{"compound": "Si(100) (2×1) surface with two H per dimer, one on each dimer atom", "system": "reaction Si-H* + GaMe3 → Si-GaMe2* + CH4 (ligand exchange on a hydrogen-ended surface), A = 1.18 nm² per surface cell", "method": "transition-state theory on rev-vdW-DF2//r²SCAN+rVV10", "remark": "not checked against measurements", "log10(rate/s⁻¹) per free site from the gas at 1 Torr, 100 °C": -8.7, "log10(rate/s⁻¹) per free site from the gas at 1 Torr, 200 °C": -6.8, "log10(rate/s⁻¹) per free site from the gas at 1 Torr, 300 °C": -5.5, "log10(rate/s⁻¹) per free site from the gas at 1 Torr, 400 °C": -4.6, "log10 of the surface reaction rate constant in s⁻¹, starting from the adsorbed state, at 100 °C": -1.3, "log10 of the surface reaction rate constant in s⁻¹, starting from the adsorbed state, at 200 °C": 1.6}
{"compound": "α-cristobalite SiO2(101) with a surface F concentration of 4.9 × 10¹⁴ atoms/cm²", "system": "etch step (*O)SiF3 + CF4(g) → *OCF3 + SiF4(g) (CF4 breaking the last Si-O back bond; once the site has reacted with 2 HF), simulation cell of 1.63 nm²", "method": "transition-state theory on r²SCAN+rVV10", "remark": "this method missed its lab check on barriers", "log10(r/s⁻¹) for barrier crossing per vacant site from the gas at 1 Torr and 25 °C": -54.1, "log10(r/s⁻¹) for barrier crossing per vacant site from the gas at 1 Torr and 250 °C": -30.4, "log10(r/s⁻¹) for barrier crossing per vacant site from the gas at 1 Torr and 600 °C": -17.6, "log10 k (k in s⁻¹, reaction from the adsorbed state, 25 °C)": -46.9, "log10 k (k in s⁻¹, reaction from the adsorbed state, 250 °C)": -22.0}